With r2SCAN meta-GGA, we obtain for tetragonal Ti2Ru3Sn (space group No. 123) a ħω_p of 2.49 eV, a Fermi velocity v_F (rms) of 4.01 ×10⁵ m/s, a resistivity–mean free path product (ρλ) of 38.5 ×10⁻¹⁶ Ω m², a lowest free-carrier plasma energy of 0.91 eV, a ħω_p (max) of 2.99 eV and a product of bulk resistivity and mean free path (ρ_0λ) along the optimal axis of 27.4 ×10⁻¹⁶ Ω m².

With r2SCAN+U, we obtain for tetragonal Sr2LaMn2O7 (space group No. 139) a ħω_p of 2.78 eV, a Fermi velocity v_F (rms) of 7.43 ×10⁵ m/s, a resistivity–mean free path product (ρλ) of 49.3 ×10⁻¹⁶ Ω m², a lowest free-carrier plasma energy of 0.60 eV, a ħω_p (max) of 3.38 eV and a product of bulk resistivity and mean free path (ρ_0λ) along the optimal axis of 34.1 ×10⁻¹⁶ Ω m².

With r2SCAN meta-GGA, we obtain for cubic WRu3 (space group No. 221) a ħω_p of 7.58 eV, a Fermi velocity v_F (rms) of 5.87 ×10⁵ m/s and a resistivity–mean free path product (ρλ) of 5.71 ×10⁻¹⁶ Ω m².

With r2SCAN meta-GGA, we obtain for tetragonal Hf2PdGa2 (space group No. 127) a ħω_p of 2.75 eV, a Fermi velocity v_F (rms) of 3.84 ×10⁵ m/s, a resistivity–mean free path product (ρλ) of 26.4 ×10⁻¹⁶ Ω m², a lowest free-carrier plasma energy of 2.35 eV, a ħω_p (max) of 3.42 eV and a product of bulk resistivity and mean free path (ρ_0λ) along the optimal axis of 18.1 ×10⁻¹⁶ Ω m².

With r2SCAN meta-GGA, we obtain for monoclinic LaCoRhGa2 (space group No. 11) a ħω_p of 2.40 eV, a Fermi velocity v_F (rms) of 2.62 ×10⁵ m/s, a resistivity–mean free path product (ρλ) of 24.6 ×10⁻¹⁶ Ω m², a lowest free-carrier plasma energy of 1.85 eV, a ħω_p (max) of 2.78 eV and a product of bulk resistivity and mean free path (ρ_0λ) along the optimal axis of 17.6 ×10⁻¹⁶ Ω m².

Calculations on SrRhO3 (space group Cmcm) with r2SCAN meta-GGA yield a ħω_p of 1.65 eV, a Fermi velocity v_F (rms) of 2.11 ×10⁵ m/s, a resistivity–mean free path product (ρλ) of 43.5 ×10⁻¹⁶ Ω m², a lowest free-carrier plasma energy of 0.47 eV, a ħω_p (max) of 2.21 eV and a product of bulk resistivity and mean free path (ρ_0λ) along the optimal axis of 29.8 ×10⁻¹⁶ Ω m².

Calculations on Ca2AlSi2 (space group P4/mbm) with r2SCAN meta-GGA yield a ħω_p of 3.54 eV, a Fermi velocity v_F (rms) of 5.02 ×10⁵ m/s, a resistivity–mean free path product (ρλ) of 21.8 ×10⁻¹⁶ Ω m², a lowest free-carrier plasma energy of 3.13 eV, a ħω_p (max) of 3.73 eV and a product of bulk resistivity and mean free path (ρ_0λ) along the optimal axis of 21.3 ×10⁻¹⁶ Ω m².

Calculations on orthorhombic YRu2Ga3 (space group No. 63) with r2SCAN meta-GGA yield a ħω_p of 3.70 eV, a Fermi velocity v_F (rms) of 4.06 ×10⁵ m/s, a resistivity–mean free path product (ρλ) of 15.9 ×10⁻¹⁶ Ω m², a lowest free-carrier plasma energy of 3.06 eV, a ħω_p (max) of 4.33 eV and a product of bulk resistivity and mean free path (ρ_0λ) along the optimal axis of 11.4 ×10⁻¹⁶ Ω m².

With r2SCAN meta-GGA, we obtain for tetragonal Gd2CuZnAs2O2 (space group No. 115) a ħω_p of 2.95 eV, a Fermi velocity v_F (rms) of 5.77 ×10⁵ m/s, a resistivity–mean free path product (ρλ) of 34.4 ×10⁻¹⁶ Ω m², a lowest free-carrier plasma energy of 0.66 eV, a ħω_p (max) of 3.58 eV and a product of bulk resistivity and mean free path (ρ_0λ) along the optimal axis of 23.5 ×10⁻¹⁶ Ω m².

Calculations on PrNi2Si2 (space group I4/mmm) with r2SCAN meta-GGA yield a ħω_p of 4.83 eV, a Fermi velocity v_F (rms) of 4.83 ×10⁵ m/s, a resistivity–mean free path product (ρλ) of 11.2 ×10⁻¹⁶ Ω m², a lowest free-carrier plasma energy of 4.45 eV, a ħω_p (max) of 5.51 eV and a product of bulk resistivity and mean free path (ρ_0λ) along the optimal axis of 9.79 ×10⁻¹⁶ Ω m².

Calculations on triclinic CsPb2MnBr8 (space group No. 2) with r2SCAN+U+rVV10 yield a ħω_p of 1.32 eV, a Fermi velocity v_F (rms) of 3.66 ×10⁵ m/s, a resistivity–mean free path product (ρλ) of 105 ×10⁻¹⁶ Ω m², a lowest free-carrier plasma energy of 0.21 eV, a ħω_p (max) of 1.77 eV and a product of bulk resistivity and mean free path (ρ_0λ) along the optimal axis of 62.0 ×10⁻¹⁶ Ω m².

Calculations on tetragonal SrZn2Ge2 (space group No. 139) with r2SCAN meta-GGA yield a ħω_p of 6.84 eV, a Fermi velocity v_F (rms) of 11.2 ×10⁵ m/s, a resistivity–mean free path product (ρλ) of 12.5 ×10⁻¹⁶ Ω m², a lowest free-carrier plasma energy of 4.42 eV, a ħω_p (max) of 7.77 eV and a product of bulk resistivity and mean free path (ρ_0λ) along the optimal axis of 10.2 ×10⁻¹⁶ Ω m².

With r2SCAN meta-GGA, we obtain for cubic AuTi2S4 (space group No. 227) a ħω_p of 1.98 eV, a Fermi velocity v_F (rms) of 2.74 ×10⁵ m/s, a resistivity–mean free path product (ρλ) of 35.9 ×10⁻¹⁶ Ω m² and a spin polarization P of the electric current of 64 %.

Calculations on Ti2GaN MAX phase with r2SCAN meta-GGA yield a ħω_p of 3.81 eV, a Fermi velocity v_F (rms) of 4.21 ×10⁵ m/s, a resistivity–mean free path product (ρλ) of 15.3 ×10⁻¹⁶ Ω m², a lowest free-carrier plasma energy of 3.77 eV, a ħω_p (max) of 3.84 eV and a product of bulk resistivity and mean free path (ρ_0λ) along the optimal axis of 13.9 ×10⁻¹⁶ Ω m².

Calculations on Sc5Co2IrIn2 (space group P4/mbm) with r2SCAN meta-GGA yield a ħω_p of 2.43 eV, a Fermi velocity v_F (rms) of 2.87 ×10⁵ m/s, a resistivity–mean free path product (ρλ) of 28.0 ×10⁻¹⁶ Ω m², a lowest free-carrier plasma energy of 2.20 eV, a ħω_p (max) of 2.83 eV and a product of bulk resistivity and mean free path (ρ_0λ) along the optimal axis of 25.8 ×10⁻¹⁶ Ω m².

With r2SCAN+rVV10, we obtain for orthorhombic NiHfTe2 (space group No. 64) a ħω_p of 1.70 eV, a Fermi velocity v_F (rms) of 4.07 ×10⁵ m/s, a resistivity–mean free path product (ρλ) of 71.6 ×10⁻¹⁶ Ω m², a lowest free-carrier plasma energy of 0.96 eV, a ħω_p (max) of 2.14 eV and a product of bulk resistivity and mean free path (ρ_0λ) along the optimal axis of 48.2 ×10⁻¹⁶ Ω m².

Calculations on tetragonal SrGa5 (space group No. 139) with r2SCAN meta-GGA yield a ħω_p of 4.99 eV, a Fermi velocity v_F (rms) of 9.20 ×10⁵ m/s, a resistivity–mean free path product (ρλ) of 19.7 ×10⁻¹⁶ Ω m², a lowest free-carrier plasma energy of 1.49 eV, a ħω_p (max) of 6.02 eV and a product of bulk resistivity and mean free path (ρ_0λ) along the optimal axis of 13.9 ×10⁻¹⁶ Ω m².

With r2SCAN meta-GGA, we obtain for Sr2AgGe (space group Fm-3m) a ħω_p of 3.76 eV, a Fermi velocity v_F (rms) of 4.60 ×10⁵ m/s and a resistivity–mean free path product (ρλ) of 20.5 ×10⁻¹⁶ Ω m².

With r2SCAN meta-GGA, we obtain for monoclinic Sr2PdSn2 (space group No. 12) a ħω_p of 2.96 eV, a Fermi velocity v_F (rms) of 4.59 ×10⁵ m/s, a resistivity–mean free path product (ρλ) of 27.6 ×10⁻¹⁶ Ω m², a lowest free-carrier plasma energy of 2.21 eV, a ħω_p (max) of 3.70 eV and a product of bulk resistivity and mean free path (ρ_0λ) along the optimal axis of 18.2 ×10⁻¹⁶ Ω m².

Calculations on orthorhombic Ag4Au3 (space group No. 71) with r2SCAN meta-GGA yield a ħω_p of 7.96 eV, a Fermi velocity v_F (rms) of 12.7 ×10⁵ m/s, a resistivity–mean free path product (ρλ) of 10.3 ×10⁻¹⁶ Ω m², a lowest free-carrier plasma energy of 7.60 eV, a ħω_p (max) of 8.24 eV and a product of bulk resistivity and mean free path (ρ_0λ) along the optimal axis of 9.11 ×10⁻¹⁶ Ω m².

Calculations on NbZn2 Laves phase with r2SCAN meta-GGA yield a ħω_p of 2.49 eV, a Fermi velocity v_F (rms) of 3.61 ×10⁵ m/s, a resistivity–mean free path product (ρλ) of 31.6 ×10⁻¹⁶ Ω m², a lowest free-carrier plasma energy of 2.48 eV, a ħω_p (max) of 2.52 eV and a product of bulk resistivity and mean free path (ρ_0λ) along the optimal axis of 30.1 ×10⁻¹⁶ Ω m².

Calculations on tetragonal Ti3NiRu2 (space group No. 123) with r2SCAN meta-GGA yield a ħω_p of 3.08 eV, a Fermi velocity v_F (rms) of 3.55 ×10⁵ m/s, a resistivity–mean free path product (ρλ) of 22.5 ×10⁻¹⁶ Ω m², a lowest free-carrier plasma energy of 2.78 eV, a ħω_p (max) of 3.22 eV and a product of bulk resistivity and mean free path (ρ_0λ) along the optimal axis of 21.3 ×10⁻¹⁶ Ω m².

With r2SCAN meta-GGA, we obtain for monoclinic Sr4RhAg2 (space group No. 12) a ħω_p of 2.92 eV, a Fermi velocity v_F (rms) of 4.47 ×10⁵ m/s, a resistivity–mean free path product (ρλ) of 28.3 ×10⁻¹⁶ Ω m², a lowest free-carrier plasma energy of 2.67 eV, a ħω_p (max) of 3.09 eV and a product of bulk resistivity and mean free path (ρ_0λ) along the optimal axis of 25.5 ×10⁻¹⁶ Ω m².

Calculations on Mg3Pd4Al2 (space group P-3m1) with r2SCAN meta-GGA yield a ħω_p of 6.78 eV, a Fermi velocity v_F (rms) of 8.80 ×10⁵ m/s, a resistivity–mean free path product (ρλ) of 9.73 ×10⁻¹⁶ Ω m², a lowest free-carrier plasma energy of 5.89 eV, a ħω_p (max) of 7.18 eV and a product of bulk resistivity and mean free path (ρ_0λ) along the optimal axis of 8.85 ×10⁻¹⁶ Ω m².